Formula; Symmetry; Case; Theory; Result
InCl₃; -; free-standing 2D crystal; BLYP; softest optical mode frequency at q = 0 (negative if unstable) 58.90 cm-1
LiGaO2; Pna21; -; PBE; harmonic mean of the directional hole effective masses 1.157 m_e